Simulation summary

the insertion of SiHCl into H3Ge-Cl by OrbMol (a learned potential, on PBE0 structures) → barrier to insertion -0.74 kJ mol⁻¹, energy change of the reaction -213.84 kJ mol⁻¹
aluminum diffusion along the Si³⁺–O–Si⁴⁺ bridge (no. 40, bond angle 159°) in SiO2/Si(111) interface model A by PET-MAD (a learned potential) → energy difference for the hop (final minus initial) 0.323 eV, E_mig 1.16 eV
a Σ27(115) grain boundary in Cu with its tight atom taken out, in a 3-fold cell by r2SCAN (our DFT code, on a learned potential's structure) → grain boundary specific resistivity 0.1123 fΩ m²
Sb-on-Si defect in atomic layer 2 (site 1, next to 4 Si atoms) of the Si/amorphous Ti0.50Si0.50 junction, sample 1 by r2SCAN (VASP, relaxed) → E_seg relative to the bulk -0.699 eV, shift in the Schottky barrier for electrons -0.0429 eV, change in volume relative to the undoped structure 10.1 Å3